Within r2SCAN+rVV10, the reaction [C4H10O3P]* + Ru(chd)(CO)3 → [C4H10O3P]Ru(chd)(CO)2* + CO (Ru(chd)(CO)3 = tricarbonyl(1,3-cyclohexadiene)ruthenium) at a full inhibitor layer of butylphosphonic acid (bound by BuPO3H2 + OH* → PC4H10O3* + H2O; 0.7 per nm²) on methylated a-SiO2 (SiOCH model) with 2.8 Si-CH3 and 1.4 OH per nm² (cell footprint 1.45 nm²) (remark: not checked against measurements; one patch of a glass that a learned potential made; the slab may have a lower form) is found to have a reaction energy (from the separated reactants to the adsorbed products) of 0.84 eV and a reaction energy (from the separated reactants to the separated products) of 1.02 eV. The reaction BCl3 → BCl2* + Cl* (opening one of the surface's Si-Si bonds) on Si(100)-(2×1):H with one H per dimer atom (A = 1.18 nm², P = 10 Pa) was studied in transition-state theory on HSE06-D3(BJ)//r2SCAN+rVV10 (remark: r2SCAN+rVV10 missed its lab check on sticking probabilities; with estimated vibrations), where its log10 of the rate constant of the reaction from the adsorbed state in s⁻¹ (250 °C) equals -6.2. The V_Ga–V_N center in wurtzite gallium mononitride (total spin moment of 2 μB in the +2 charge state and 1 μB in the +1 charge state) was studied in DD-r2SCAN, where its transition level above valence band (+2/+1) equals 1.09 eV and its transition level below conduction band (+2/+1) equals 2.60 eV. Within r2SCAN+rVV10, the reaction N2(g) → N2* (addition to dangling bonds; one N atom bonds to each site) at an atom of a step's edge and a top atom bonded to it (bare C and bare Si) on otherwise H-covered 4H-SiC(0001) with bilayer steps (2.62 nm² cell) (remark: not checked against measurements) is found to have an adsorption energy before reaction (negative if bound) of -0.25 eV and a reaction energy (from the separated reactants to the product) of 0.84 eV. Within HISS, an O vacancy holding two H in amorphous In-Zn oxide (In:Zn = 2:1) (mean over sites, Fermi level at the conduction band minimum, against ½O2 and ½H2) (remark: a learned potential made the glass; not checked against measurements) is found to have a formation energy (charge +2) of 2.21 eV and a formation energy (charge 0) of 3.52 eV. Within ωB97M-V//ωB97X-D3(BJ), the gas-phase dissociative electron attachment e⁻ + AlBrI → AlBr⁻ + I (remark: not checked against measurements) is found to have a thermochemical threshold energy at 0 K of 1.23 eV. Within ωB97M-V//ωB97X-D3(BJ), gaseous WHF4 (name: tetrafluorohydridotungsten) is found to have a W 5d share of the orbital emptied by vertical ionization of 72 %, a F 2p share of the orbital emptied by vertical ionization of 24 %, a share of the orbital emptied by vertical ionization that lies outside the free atoms' occupied shells of 4 % and a root-mean-square radius of the orbital emptied by vertical ionization of 1.3 Å. Within HSE06+rVV10 on r2SCAN+rVV10 geometries, single Ir atom on free-standing ML 1H-MoSe2 with a pair of nearest-neighbour vacant Se columns (remark: not checked against measurements; leaving the opening costs more) is found to have a barrier to pass through the sheet from where it lands of 0.64 eV.